First-principles data

Compound	System	Functional	Remark	Result
atomic O adsorbed on Ru/Si-terminated CsCl-type RuSi(110) precovered with 10.3 O per nm²	surface cell area 0.97 nm²	rev-vdW-DF2	the surface itself rearranges; the layer rearranges into a lower form than its reference; may include a further rebuilding of the surface	shortest bond from adsorbate O to surface Si 1.70 Å
OH at Ni-terminated Ni2Si(100) (δ phase, b < a < c axis convention) precovered by 13.4 Si per nm²	surface cell area 1.05 nm²	rev-vdW-DF2	the surface itself rearranges	shortest bond from adsorbate O to surface Si 1.65 Å; O-H bond length within the adsorbate 0.98 Å
RuO4 on the 2×1 Si(100) surface, each dimer half NH2- and half H-terminated, with the NH2 ends all on one side of the row	molecular adsorption, coverage 0.85 nm⁻²	r2SCAN+rVV10	the gap nearly closes, so it's sensitive to the cell and method; at best metastable, as a reacted form is lower in r2SCAN+rVV10; a bond of the surface opens	shortest bond from adsorbate O to surface Si 1.72 Å; largest change in Ru-O bond length on adsorption 0.209 Å